Calculated properties

Al$_2$FeBiO$_6$ (R3, rhombohedral), neutral point defect V$_{\mathrm{O}}$ (4-fold site), 40-atom host supercell; DFT (PBEsol) (remark: not the ground state); total spin moment m$_s$ of the cell 18 μB; highest spin magnetic moment among all atomic sites 3.736 μB
Cu$_2$Y$_3$Mg$_4$(100) surface (C2/m, monoclinic), 7.7 Å thick film; MS1; work function 3.5 eV
Ga$_4$NPAs$_2$ (Pmm2, orthorhombic); r2SCAN+SOC; average DOS within approximately ±0.4 eV of the Fermi level 0.026 states/eV per atom
ZnCoSr$_2$O$_2$Se$_2$ (Cm, monoclinic); r2SCAN meta-GGA; highest spin magnetic moment among all atomic sites 2.277 μB
dicobalt boride (Co$_2$B) (I4/mcm, tetragonal), point defect Al$_{\mathrm{B}}$, sublattice concentration 1/8; vdW-DF-cx (remark: doubtful: it includes the strain energy of another functional's geometry); substitutional energy 1.9 eV
Cr3HfTi2N6 (P3m1); DFT (PBEsol); average DOS within approximately ±0.4 eV of the Fermi level 0.455 states/eV per atom; spin polarization around the Fermi energy 14.91 %; highest spin magnetic moment among all atomic sites 2.154 μB
Mo$_5$WTiTa (P4$_2$/mmc, tetragonal); MACE-MPA-0 (machine-learned potential); formation energy per atom -0.1 eV per atom
GeSi$_{11}$C$_2$ (Cm, monoclinic), neutral point defect Si$_{\mathrm{C}}$ (site 2 of 2), 28-atom cell, μ$_i$ = μ$_i$(pure element); DFT (PBEsol); ΔE$_f$ -0.9 eV
scheelite scandium orthovanadate, point defect Nb$_{\mathrm{Sc}}$, sublattice concentration 1/8; DFT (PBEsol); total spin moment m$_s$ of the cell 1.999 μB; highest spin magnetic moment among all atomic sites 0.475 μB
Sn$_2$InSe$_4$(110) surface (I-42d, tetragonal), 3.5 Å thick film; r2SCAN meta-GGA; average nearest-neighbour interatomic distance 2.650 angstrom; slab thickness d between the centres of the outermost atoms 1.226 angstrom; min. internuclear distance 2.636 angstrom
lead palladium oxide (PbPdO$_2$) (Imma, orthorhombic), neutral point defect Pb$_{\mathrm{Pd}}$, 32-atom host supercell; HSEsol (remark: doubtful: the average over energy may be far from the value at the Fermi level itself, and can even change the other way); average DOS within approximately ±0.4 eV of the Fermi level 0.005 states/eV per atom
SrPbBa$_2$O$_4$ (Cmmm, orthorhombic); r2SCAN meta-GGA; G$_{Hill}$ 41.91 GPa; Hill-averaged Young's modulus 107.9 GPa; Poisson's ratio from the Hill-averaged bulk and shear moduli 0.287; longitudinal acoustic velocity (polycrystalline average) 4.552 km s⁻¹; transverse wave speed c$_T$ in a polycrystalline solid 2.488 km s⁻¹; Debye temperature from elastic constants 307.3 K
Y4Ag2ZnAl (R-3m), (10-10) surface, 5.8 Å film; DFT (PBEsol); average DOS within approximately ±0.2 eV of the Fermi level 0.938 states/eV per atom
Y3RuO7 (C2221), Lu substituting for Y (6-fold site), 1 in 12; MACE-MPA-0 (machine-learned potential) (remark: not the ground state); substitutional energy -0.1 eV
RuNb$_3$ (Fm-3m, cubic), point defect Mo$_{\mathrm{Nb}}$ (next to 8 Nb), sublattice concentration 1/24; r2SCAN meta-GGA; substitutional energy -0.2 eV
CuRhTi$_6$(100) surface (I4/mmm, tetragonal), 8.5 Å thick film; DFT-LDA; computed bandgap energy 0.0 eV
MoWSi$_2$(110) surface (P4mm, tetragonal), 13.4 Å thick film; DFT (PBEsol); work function 4.5 eV
MoV$_2$B$_6$ (P6/mmm, hexagonal), neutral point defect v$_{\mathrm{V}}$, 54-atom host supercell; r2SCAN-L; average DOS within approximately ±0.4 eV of the Fermi level 0.416 states/eV per atom
Cu$_3$Ba$_2$O$_5$ (Cmmm, orthorhombic); MACE-MPA-0 (machine-learned potential); bulk modulus 90 GPa
Al$_4$Y$_5$La(110) surface (P4/mmm, tetragonal), 10.0 Å thick film; DFT (PBEsol) (remark: doubtful); average DOS within approximately ±0.2 eV of the Fermi level 0.790 states/eV per atom
Zn$_2$Cd$_3$Se$_2$Te$_3$ (Imm2, orthorhombic); r2SCAN+rVV10; hole effective mass (harmonic mean over directions) 0.236 m0
Al$_3$NbTi$_2$(11-20) surface (P-3m1, trigonal), 6.8 Å thick film; DFT-LDA (remark: doubtful: it includes the strain energy of another functional's geometry); surface energy σ 2.0 J m⁻²
RaB$_2$SnO$_6$ (R-3, rhombohedral), neutral point defect V$_{\mathrm{Ra}}$, 40-atom host supercell; HLE16 (remark: doubtful: the cell's symmetry or starting geometry may have kept it from a lower structure); computed energy gap between occupied and unoccupied states 0.000 eV
AuBa$_2$O$_2$Cl (R-3m, rhombohedral), point defect Br$_{\mathrm{Cl}}$, sublattice concentration 1/7; HSE06 hybrid DFT; computed max. energy gap near E$_F$ 3.625 eV; computed energy gap between occupied and unoccupied states 3.625 eV
NiRh$_2$ (P-3m1, trigonal); DFT (PBEsol); bulk modulus 266 GPa
Al$_2$Ti$_6$P (P-62m, hexagonal); DFT (PBEsol); average DOS within approximately ±0.4 eV of the Fermi level 0.939 states/eV per atom
Sn$_4$Zn (Ccce, orthorhombic); HSE06 hybrid DFT (remark: doubtful: it includes the strain energy of another functional's geometry); formation energy per atom 0.1 eV per atom
Ni$_3$PtFe$_3$Mn (Imm2, orthorhombic), point defect Zn$_{\mathrm{Ni}}$ (site 2 of 3), 16.7% Zn doping; HSE12s; average DOS within approximately ±0.4 eV of the Fermi level 0.297 states/eV per atom; spin polarization around the Fermi energy -25.48 %; total spin moment m$_s$ of the cell 32.06 μB; highest spin magnetic moment among all atomic sites 4.032 μB
HgCdSn$_4$Se$_2$Te$_4$ (C2, monoclinic); DFT (PBEsol); atomic volume 28 Å³ per atom
chalcopyrite CdSiSb$_2$, substitutional vanadium on the silicon site, sublattice concentration 1/8; CAM-B3LYP; computed energy gap between occupied and unoccupied states 2.378 eV; highest spin magnetic moment among all atomic sites 2.042 μB
MoW$_2$ZrN$_2$(110) surface (P4mm, tetragonal), 4.3 Å thick film; DFT (PBEsol); surface energy σ 1.8 J m⁻²
Al$_4$RhRu$_3$ (P4/mmm, tetragonal), point defect Zn$_{\mathrm{Al}}$ (next to 4 Rh and 4 Ru), sublattice concentration 1/16; SevenNet-0 (machine-learned potential); substitutional energy 1.5 eV